Calculated properties

harmonic transition-state theory on rev-vdW-DF2 run on dissociation of adsorbed CH3CH2OH into adsorbed CH2CH2OH and H on Ru(0001) at an EtCp precoverage of 1.9 nm⁻², 1.59 nm² cell (remark: this method missed its lab check on clean surfaces' barriers; any barrier to entering the layer is left out) finished: log10 of the reaction probability per collision from the gas (300 °C, if the layer doesn't block it) = -6.0